DFT results

initially bare Co(0001), after adsorbing 9.5 H per nm², removal of one surface atom as Co(g), 0.63 nm² cell by r²SCAN+rVV10 (remark: not checked against measurements; an upper bound) => energy of removal at the most favourable site found, using surface ligands where any are needed 6.42 eV
OH on β-Si3N4(0001) terminated by 6.0 Si-H plus 6.0 NH per nm², coverage 0.67 per nm², reacted: its O on 1 Si, H came loose from the slab, and in the surface 1 Si-H bond opened by rev-vdW-DF2//r²SCAN+rVV10 (remark: not checked against measurements; other products may be lower) => adsorption energy of the reacted state relative to the gas-phase molecule (negative if exothermic) -1.82 eV
bare MgO(100), ordered monolayer of the phosphonic acid C10H6F17O3P (R-PO(OH)2 → RPO3H* + H*, R = 1H,1H,2H,2H-perfluorodecyl, H* on a surface anion) by rev-vdW-DF2 (remark: not checked against measurements; a small difference, which magnifies errors) => energy change per molecule added on taking the packing density from 2.84 to 3.25 per nm² (negative if energy is released) -4.9 eV
HfZrO4 in Pc, Y on Zr's site next to a vacancy of O, on the O site with 1 Hf + 2 Zr neighbours at a mean 2.11 Å, net spin 1 μB at charge -2 and 0 μB at charge -3 by r2SCAN meta-GGA (remark: one charge is never the lowest (negative U); the pair isn't bound at some charges; the host also self-traps holes; such values missed their lab check) => photoluminescence linewidth at 0 K for recombination of a valence-band hole with the defect in charge state -3 0.43 eV
TaN in P-6m2, no. 187, cleavage through a sheet of Mn on Ta sites in the (10-10) plane, WC-type, 1/4 Mn per primitive surface cell (2.95 per nm²), neutral, cleavage plane between layers spaced 1.70 Å, one side N-terminated, the other Ta-terminated by PBEsol on rescaled r²SCAN geometries (remark: not checked against measurements; may be of another magnetic state; the clean faces are a reconstruction, which may need heat to form) => segregation energy per Mn atom from the bulk to the relaxed fracture surface (negative for an embrittler) -0.13 eV, relative change in relaxed cleavage energy compared with the pristine crystal -1.4 %, relaxed cleavage energy (sum over both faces) 4.14 J/m2
perfect crystal of fluorite NiSi2, mode I loading normal to (111) at 0 K, fixed cross-section, no shear, slip suppressed by the minimum cell size, tension positive by r2SCAN meta-GGA => normal stress under 36% tensile strain 28.9 GPa, normal stress under 39% tensile strain 29.1 GPa, normal stress under 40.5% tensile strain 29.1 GPa, normal stress under 41.25% tensile strain 29.1 GPa, normal stress under 42% tensile strain 29.0 GPa, normal stress under 45% tensile strain 28.6 GPa
zinc-blende GaSb in F-43m, vacancy of Sb, in its lowest form at each charge by r2SCAN meta-GGA (remark: not checked against measurements) => defect relaxation volume in charge state +1 at E_F = E_VBM -11.7 Å3, relaxation volume of the defect with charge +1, electron chemical potential at the CBM 10.9 Å3, (dE_f/dε_∥)_min over orientations, (001) biaxial strain, tension positive, q = +1, E_F = E_VBM 19 meV/%, maximum dE_f/dε over defect orientations for biaxial tensile strain in the (001) plane, q = +1, E_F at the VBM 98 meV/%, strain derivative of the defect formation energy for uniaxial stress along [110] (tensile strain positive), charge state +1, E_F at the VBM, minimum over defect orientations -9 meV/%, formation energy change per unit tensile strain under [110] uniaxial stress, highest value over orientations, q = +1, E_F at the valence band maximum 104 meV/%
amorphous In-Ga-Zn oxide (In:Ga:Zn = 2:1:1), In atom (with a share of the trapped electrons; neighbours O at 2.07, 2.12, 2.17, 2.22 and 2.46 Å; nearest metal In at 2.82 Å; 2.6 Å from the defect) at an O vacancy (charge 0; the missing O was bonded to 2 In, 1 Ga and 1 Zn; nearest metals Ga at 2.2 Å, Zn at 2.2 Å, In at 2.3 Å, In at 2.6 Å and In at 3.0 Å) by LAK on r²SCAN geometries (remark: such values missed their lab check, which had only other elements; a learned potential made the glass; includes a lasting rearrangement of the glass) => ¹¹⁵In nuclear quadrupole coupling constant (C_Q) 274 MHz, η (EFG) 0.83
Cr(CO)6 precursor or reactant on an unpassivated monoclinic ZrO2(-111) surface, undissociated, 0.75 molecules/nm² by r²SCAN+rVV10 => min. d(O–Zr), adsorbate O to surface Zr 2.20 Å, min. d(C–O), adsorbate C to surface O 1.33 Å, largest Δd(Cr-C) on adsorption 0.161 Å, largest Δd(C-O) on adsorption 0.128 Å
amorphous Al2O3 between Mo(110) electrodes, Al atom (bonded to 6 O at 1.85 to 2.09 Å; 3.0 Å into the amorphous Al2O3 from the electrode's outer plane) in a stack by PBEsol ΔSCF on r²SCAN geometries (remark: atoms' shifts narrowly missed their lab check; one small model of the interface; the stack has a lower, rebuilt form; the shift's zero is unsure by a few tenths of an eV; the frozen core made Al's shifts 12% off in test molecules) => aluminum 2p binding energy minus its average over the amorphous Al2O3 region 3 to 5.5 Å away from the metal -0.25 eV, Al 2p binding energy shift due to initial-state effects, relative to the mean over Al atoms in the amorphous Al2O3 lying 3 to 5.5 Å from the metal -0.05 eV, final-state contribution to the Al 2p core-level shift relative to the mean line in amorphous Al2O3 3 to 5.5 Å from the metal -0.20 eV
ZnF2 surface with (110) orientation, ligand transfer F* + SnCl4 → Cl* + SnFCl3, which hands Cl to a top Zn atom (originally bonded to 5 F), surface unit cell of 1.65 nm² by HSE06-D3(BJ)//r²SCAN+rVV10 (remark: not checked against measurements; the product has a lower form) => energy change of reaction, separated reactants to products after desorption 0.62 eV, desorption energy of the volatile product 2.14 eV
monolayer of MoS2, then modified (S replaced by 2 O: 2.9 per nm²), recoil ejection of MoO from the surface, outward-normal kick to the whole MoO group, 1 Mo-S and 3 Mo-O bonds to the surface, Mo 1.53 Å below the highest atom, 1.40 nm² cell, 0 K by r2SCAN meta-GGA => pre-kick Mo-S surface-attachment bond length 2.73 Å, mean length of its Mo–O bonds with the surface prior to the kick 1.96 Å, length of the group's internal Mo-O bond before the kick 1.69 Å, net Bader charge on the group before the kick 1.47 e, Bader effective charge of the struck molybdenum atom before momentum transfer 2.11 e, average QTAIM charge of the O atoms directly bonded to it before the impulse -1.08 e
a-GaZnO (Ga:Zn = 1:1), O atom (of a hydroxyl; neighbours Ga at 1.93 Å (which has 5 O), Zn at 2.02 Å (5 O), Zn at 2.14 Å (4 O); H at 0.983 Å; 0.98 Å from the defect) at interstitial H (charge +1; as a hydroxyl; nearest metals Zn at 2.3 Å, Ga at 2.6 Å, Ga at 2.6 Å, Zn at 2.6 Å and Zn at 2.7 Å), convolved with a 1 eV broadening function, energies calibrated on the observed peak of ZnO by r²SCAN with half a core hole (remark: not checked against measurements; a learned potential made the glass) => O K-edge absorption intensity at the top of peak 1 of 2 (as a cross section) 0.92 Mb, X-ray absorption cross-section σ at the 2nd of 2 O K-edge peaks 1.54 Mb
a-GaZnO (Ga:Zn = 2:1), O atom (bonded to 3 Ga; 3.58 Å from the defect) at interstitial H (charge -1; as a hydroxyl; nearest metals Ga at 2.4 Å, Zn at 2.5 Å, Zn at 2.7 Å, Ga at 3.2 Å and Ga at 3.2 Å) by HSE06 on r²SCAN geometries (remark: such values missed their lab check; a learned potential made the glass; metals trap two of the electrons) => C_Q (e²qQ/h) of ¹⁷O 6.35 MHz
CH3 adsorbed on an aluminum-terminated RuAl(100) slab precovered with 14.9 fluorine atoms per nm², 1.07 nm² surface supercell by r²SCAN+rVV10//rev-vdW-DF2 (remark: the same calculation in rev-vdW-DF2 missed its lab check on clean surfaces; the surface itself rearranges) => adsorption energy E_ads (negative = bound) -0.72 eV, adsorption energy relative to that on the clean surface (positive = destabilized) 1.40 eV
rutile SnO2 in P4_2/mnm, no. 136, In_Sn-Nb_Sn associate, charge +1, spin 1/2, about Cs symmetry, nucleus: O with 2 Sn at 2.16 to 2.18 Å and 1 In at 2.28 Å, with the most spin by DD-PBE0 on HSE06 geometries => ¹⁷O hyperfine coupling (A_xx + A_yy + A_zz)/3 -51.3 MHz, uniaxial hyperfine constant b of the oxygen-17 nucleus (A∥ = a + 2b) -131 MHz, ¹⁷O NQCC -13.5 MHz, spin density integrated over the atom's Voronoi cell 0.895 electrons
TiN(100) surface without adsorbates, one impact of a neutral 25 eV Ar atom, normal incidence, aimed 0.1 Å from the highest atom (N), path passing 0.10 Å from N at the top and 0.10 Å from Ti 2.2 Å below the top, slab at 0 K, depth below the host's highest atom (negative above) by r²SCAN molecular dynamics (remark: one trajectory, not a mean) => shortest projectile–atom distance in the 1.2 fs snapshot 3.57 Å, shortest projectile–atom distance in the 7.1 fs snapshot 2.92 Å, shortest projectile–atom distance in the 13.1 fs snapshot 2.29 Å, shortest projectile–atom distance in the 19.4 fs snapshot 1.77 Å, shortest projectile–atom distance in the 23.9 fs snapshot 1.66 Å, shortest projectile–atom distance in the 28.5 fs snapshot 1.79 Å
the reaction CH3OH* → CH3* + OH* on Mo(321) precovered with 1.8 acac per nm², 1.67 nm² cell, acac: acetylacetonate by rev-vdW-DF2 (remark: this method missed its lab check on clean surfaces' barriers; the layer has a lower arrangement that the search missed; the program warned about an electronic state; any barrier to entering the layer is left out) => transition-state energy relative to the gas-phase reactant -0.24 eV
chlorinated rutile TiO2(110), with 2.6 terminal Cl and 2.6 bridging Cl per nm², recoil ejection of TiCl from the surface, single trajectory, recoil energy 23.34 eV, whole TiCl group kicked along the outward surface normal, 5 Ti–O bonds to the surface, group's Ti atom 2.21 Å below the topmost atom, 1.15 nm² cell, 0 K by r²SCAN molecular dynamics => increase in potential energy at t = 71.56 fs 17.15 eV, increase in potential energy at t = 88.51 fs 17.04 eV, increase in potential energy at t = 110.74 fs 17.26 eV, increase in potential energy at t = 132.77 fs 17.01 eV, increase in potential energy at t = 159.53 fs 17.92 eV
α-cristobalite SiO2(101) with 4.9 single silanols per nm², Cl atom (in C2H3Cl2HfO2; bonded to Hf; one of 2 alike) of the adsorbed product of the step O-HfCl3* + AcOH → O-HfCl2(OAc)* + HCl (earlier: HfCl4 binds at O-H and loses Cl as HCl), coverage 0.61 per nm² by PBEsol ΔSCF on r²SCAN+rVV10 geometries (remark: not checked against measurements; the product may have lower forms) => E_B(Cl 2p3/2) − E_B(Cl 2p3/2, Cl bonded to Hf in HfCl4 gas) -1.37 eV
the reaction Al(CH3)I* → AlI* + CH3* on Al-terminated D023-ZrAl3(110) by rev-vdW-DF2 (remark: this method puts whole depositions too far uphill) => surface reaction energy ΔE, each adsorbate in its own cell 0.37 eV
interstitial hydrogen in amorphous indium lanthanum oxide (In:La = 5:1), q = -1, H attached to an O that binds In at 2.12 Å, In at 2.32 Å and La at 2.74 Å, with the second-nearest O 2.03 Å from H by r2SCAN meta-GGA (remark: a learned potential made the glass; this method's wavenumbers just missed their lab check) => harmonic ν(O-H) 3530 cm⁻¹, R_O-H 0.975 Å, q_Bader(H) 0.58 e
substitutional Cl on the O site in amorphous In-Ga-O (In:Ga = 1:5), at the oxygen site with four gallium nearest neighbours at 1.89, 1.93, 2.06 and 2.28 Å prior to defect formation by HISS (remark: a learned potential made the glass; not checked against measurements; one site in one model; includes a lasting rearrangement of the glass; a lower form of another sort isn't counted) => Fermi level, counted upwards from the conduction band minimum, at which the ion takes two electrons and parts into a neutral O vacancy and a distant ion (charge +1) -0.08 eV
amorphous indium gallium zinc oxide with an atomic ratio of In:Ga:Zn = 1:3:6, O atom (neighbours Ga at 1.95 Å (which has 5 O), In at 2.10 Å (5 O), Zn at 2.13 Å (4 O), Zn at 2.13 Å (4 O); 3.1 Å from the defect) at an O vacancy holding one H (charge +1; as H on metal; the missing O was bonded to 3 In and 1 Zn; nearest metals In at 2.2 Å, In at 2.5 Å, Zn at 2.5 Å, In at 2.5 Å and In at 3.0 Å) by HSE06 ΔSCF on r²SCAN geometries (remark: not checked against measurements; a learned potential made the glass; without the cell's charged background, about 0.2 eV higher per unit of positive charge) => O 1s core-level shift (CLS) from the mean O binding energy in the pristine film 0.29 eV
solid Cu3(C5BrF6N2)3 (C5BrF6N2 has SMILES FC(F)(F)c1n[n-]c(C(F)(F)F)c1Br), molecular solid, space group P21/c, 8 f.u. per primitive cell, ordered approximation to the disordered crystal by rev-vdW-DF2 => mean Cu-N bond length 1.858 Å, shortest non-bonded F...C distance between molecules 2.90 Å, shortest non-bonded Br...F distance between molecules 3.05 Å, closest intermolecular F···F contact 2.74 Å, shortest non-bonded Br...Cu distance between molecules 3.34 Å
clean Si0.5Ge0.5(100)-p(2×2) with asymmetric dimers after uptake of 13.1 F/nm², removal of one surface atom as SiF3(g), surface unit cell of 1.23 nm² by RPBE//r²SCAN+rVV10 (remark: not checked against measurements; a rebuilt layer, which a real surface needn't reach; an upper bound; one random arrangement of the alloy) => energy of removal at the most favourable site found, using surface ligands where any are needed 2.36 eV
Si–Si bond of the Si cluster Si(SiH3)2F–SiH3 oxidized by aqueous H2O2 in the presence of F⁻, microsolvated by 3 additional waters, 1 M etchant with its components preassociated, oxidation via a stepwise route by LC-ωPBE-D3(BJ)/SMD//B3LYP-D4 (remark: this method missed its lab check) => Gibbs free energy of association of the separated reactants into the reactant complex at 25 °C 2.3 kJ mol⁻¹, Gibbs free energy of the first transition state (Si-O bond formation and H transfer) relative to the separated reactants at 25 °C 27.3 kJ mol⁻¹, free energy of the adduct intermediate relative to the isolated reactants at 25 °C 25.4 kJ mol⁻¹, TS2 free energy at 25 °C referenced to infinitely separated reactants (Si-O bond making, Si-Si and O-O bond breaking, 2 H transfers) 66.0 kJ mol⁻¹, relative Gibbs energy of the post-reaction complex (25 °C, separated reactants as zero) -510.6 kJ mol⁻¹
amorphous In-Zn oxide (In:Zn = 2:1), In atom (bonded to 6 O at 2.14 to 2.27 Å), defect-free, quenched sample 6 by HSE06 on r²SCAN geometries (remark: such values missed their lab check, which had only other elements; a learned potential made the glass) => ¹¹⁵In nuclear quadrupole coupling constant (C_Q) -138 MHz
In dangling bond (backed by two As and two O) with added F near the interface of Al2O3 on In-terminated InAs(001), 1.0 Å into InAs from interface 1 (cation-terminated top (001) face of InAs, in contact with Al2O3) by HISS (remark: one site in one model; shallow levels aren't counted; a lower structure may be missing; the passivant also bonds to other atoms) => stable charge state q for E_F anywhere in the InAs band gap 0.00 e
amorphous Ga-Zn oxide (Ga:Zn = 1:5), O atom (neighbours Ga at 1.85 Å (which has 3 O), Zn at 2.00 Å (4 O), Zn at 2.02 Å (4 O), Zn at 2.30 Å (4 O); 2.56 Å from the defect) at an O vacancy holding one H (charge +1; as H on metal; the missing O was bonded to 1 Ga and 3 Zn; nearest metals Ga at 1.7 Å, Zn at 2.0 Å, Zn at 2.3 Å, Zn at 2.4 Å and Zn at 3.4 Å) by HSE06 ΔSCF on r²SCAN geometries (remark: not checked against measurements; a learned potential made the glass; without the cell's charged background, about 0.2 eV higher per unit of positive charge) => O 1s core-level shift (CLS) from the mean O binding energy in the pristine film 0.57 eV
TiSi2 in Fddd, no. 70, P_i center, lowest-energy site, P kicks out Si and occupies its site, P coordinated by 5 Ti and 9 Si, host Si displaced off-lattice by r2SCAN meta-GGA => net Bader charge of phosphorus -1.16 e, Bader atomic volume of phosphorus 17.6 Å3
SiCl3 adsorbed on Ni-terminated δ-Ni2Si(100) (axes b < a < c) precovered with 2.9 PF3 per nm², 1.05 nm² cell by RPBE//rev-vdW-DF2 (remark: the same calculation in rev-vdW-DF2 missed its lab check on clean surfaces) => formation energy taking HCl(g), SiH4(g) and H2(g) as reference states -2.08 eV, adsorption energy relative to that on the clean surface (positive = destabilized) 0.72 eV